{"formula": "V_Ga–3H near the a-SiO2/a-InGaZnO4 interface", "case": "2.6 angstroms inside the InGaZnO4 (amorphous) from interface 1", "xc": "TASK", "remark": "one site in one model; one charge is only metastable; the glass itself may hold the carrier; includes a wider rearrangement of the stack; the same calculation in HSE06 missed its lab check", "transition level above valence band of amorphous InGaZnO4 (+2/0) [eV]": -0.04, "transition level above valence band of amorphous InGaZnO4 (+1/0) [eV]": -0.94}